DFT results

Task: estimate the r2SCAN on r2SCAN+rVV10 geometries result for a surface Ni atom (bonded to 4 Si, and to N of the adsorbate; 0.1 Å above the adsorbate-free surface's top heavy atom) beside intact adsorbed N2O on bare NiSi(010), in the setting Pnma, whose b is the shortest axis (coverage 0.89 per nm²) (remark: the thin slab distorts; the surface is metastable, as it has a lower form; at best metastable, as a reacted form is lower; a bond of the surface opens).
Answer: Bader effective charge of nickel in the ground state -0.30 e and Bader charge of Ni with the core hole (hole charge included) 0.05 e

Q: What does r2SCAN on r2SCAN+rVV10 geometries give for a surface Ni atom (bonded to 6 Al and 4 Ni, and to Si of the adsorbate; 0.1 Å below the adsorbate-free surface's top heavy atom) beside reacted SiHCl3 (split into Cl2HSi (on Ni) and Cl (on Al and Ni)) on bare, unpassivated (110) NiAl (adsorbed at an areal density of 1.08/nm²) (remark: other products may be lower)?
A: The Bader effective charge of nickel in the ground state is -1.96 e and the Bader charge of Ni with the core hole (hole charge included) is -1.15 e.